Simulation summary

r²SCAN predicts that substitutional Al on a threefold-coordinated Si site with three O neighbors near the 4H-SiC/SiO2 interface (polar faces) (4.6 Å into a-SiO2 from interface 1, SiO2/4H-SiC(0001) (Si face)) (remark: one site in one model; shallow levels aren't counted) has a stable charge across the gap of 4H-SiC of 0.00 e.